With HSE06 on r²SCAN geometries, we obtain for an O atom (bonded to 1 In and 2 Ga; 2.70 Å from the defect) at interstitial H (charge -1; as H on metal; nearest metals Ga at 1.8 Å, In at 1.9 Å, Ga at 2.7 Å, Zn at 3.0 Å and In at 3.1 Å) in a-InGaZnO4 (remark: such values missed their lab check; a learned potential made the glass; usually not the lowest form at this charge) a ¹⁷O quadrupolar coupling constant C_Q of 5.11 MHz.
With HSE06 on r²SCAN geometries, we obtain for an O atom (bonded to 1 In and 3 Zn; 2.87 Å from the defect) at an O vacancy (charge +2; the missing O was bonded to 2 In and 2 Zn; nearest metals In at 2.1 Å, Zn at 2.6 Å, Zn at 2.6 Å, In at 2.7 Å and Zn at 3.2 Å) in amorphous In-Zn-O with In:Zn = 1:3 (remark: such values missed their lab check; a learned potential made the glass; includes a lasting rearrangement of the glass; the sign means little, as η is near 1) a ¹⁷O quadrupolar coupling constant C_Q of -2.23 MHz.
With LAK on r²SCAN geometries, we obtain for an O atom (bonded to 1 In, 1 Ga and 1 Zn; 2.94 Å from the defect) at an O vacancy (charge 0; the missing O was bonded to 2 In and 2 Zn; nearest metals Zn at 1.6 Å, In at 1.9 Å, In at 2.2 Å, Zn at 2.4 Å and In at 3.5 Å) in amorphous In-Ga-Zn oxide (In:Ga:Zn = 2:1:1) (remark: such values missed their lab check; a learned potential made the glass) a ¹⁷O quadrupolar coupling constant C_Q of 4.44 MHz.
Calculations on an O atom (bonded to 1 In, 2 Ga and 1 Zn at 1.83 to 2.30 Å) in amorphous In-Ga-Zn-O (In:Ga:Zn = 2:1:3) (defect-free, melt-quenched sample 1) with r²SCAN with semicore states (remark: such values missed their lab check; a learned potential made the glass) yield a ¹⁷O quadrupolar coupling constant C_Q of 3.57 MHz.
Calculations on an O atom (bonded to 2 In and 1 Zn; 3.96 Å from the defect) at interstitial H (charge +1; as a hydroxyl; nearest metals In at 2.5 Å, In at 2.6 Å, In at 2.7 Å, In at 2.9 Å and In at 3.0 Å) in amorphous In-Zn-O with In:Zn = 5:1 with HSE06 on r²SCAN geometries (remark: such values missed their lab check; a learned potential made the glass; the sign means little, as η is near 1) yield a ¹⁷O quadrupolar coupling constant C_Q of 4.46 MHz.
Calculations on an O atom (bonded to 1 Ga and 3 Zn; 2.72 Å from the defect) at an O vacancy holding one H (charge -1; as H on metal; the missing O was bonded to 2 In and 2 Zn; nearest metals In at 2.1 Å, Zn at 2.2 Å, Zn at 2.3 Å, In at 2.4 Å and In at 2.8 Å) in amorphous In-Ga-Zn-O (In:Ga:Zn = 4:2:3) with HSE06 on r²SCAN geometries (remark: such values missed their lab check; a learned potential made the glass; it may ionize in a larger cell; metals trap two of the electrons, and in HSE06 such forms are almost never as stable as charge +1) yield a ¹⁷O quadrupolar coupling constant C_Q of -1.80 MHz.
With DFT-r2SCAN, we obtain for an O atom (bonded to 2 In, 1 Ga and 1 Zn at 1.93 to 2.32 Å) in amorphous In-Ga-Zn oxide (In:Ga:Zn = 1:2:1) (defect-free, quenched sample 3) (remark: such values missed their lab check; a learned potential made the glass) a ¹⁷O quadrupolar coupling constant C_Q of 3.08 MHz and an EFG asymmetry parameter η of 0.35.
With DFT-r2SCAN, we obtain for an O atom (bonded to 4 Zn; 2.94 Å from the defect) at an O vacancy (charge +2; the missing O was bonded to 2 In and 1 Zn; nearest metals In at 2.0 Å, In at 2.1 Å, Zn at 2.8 Å, Zn at 3.3 Å and Zn at 3.5 Å) in amorphous In-Zn-O with In:Zn = 1:1 (remark: such values missed their lab check; a learned potential made the glass) a ¹⁷O quadrupolar coupling constant C_Q of 2.74 MHz and an EFG asymmetry parameter η of 0.76.